* Zr2MoCd in P4/mmm: r²SCAN+rVV10 net moment 0.00 μB per atom
* KNi2Sb2 in I4/mmm: r2SCAN net moment 0.00 μB per atom
* LuCCl in C2/m: r2SCAN net moment 0.00 μB per atom
* RaCuTeF in P4/nmm: PBEsol net moment 0.00 μB per atom
* chalcopyrite-type LiPN2: r²SCAN+rVV10 net moment 0.00 μB per atom
* Ta3B2S2 in P-6m2: r2SCAN net moment 0.00 μB per atom
* SrCa2C3S in P2_1: BEEF-vdW net moment 0.00 μB per atom
* SrICl in Pnma: r2SCAN net moment 0.00 μB per atom
* rock-salt tin telluride: r2SCAN net moment 0.00 μB per atom
* BaAuGe in P-6m2: r2SCAN net moment 0.00 μB per atom
* melilite-type Y2Be2SiO7: r2SCAN net moment 0.00 μB per atom
* Li4TmCuO4 in C2/m: r2SCAN (remark: 4f moments left out) net moment 0.00 μB per atom
* TiTeSe in P2/m: r2SCAN net moment 0.00 μB per atom
* YbPb2 in Cmmm: r2SCAN net moment 0.00 μB per atom
* tetragonal potassium azide: r²SCAN+rVV10 net moment 0.00 μB per atom
* Nb4CoBe in F-43m: r2SCAN net moment 0.22 μB per atom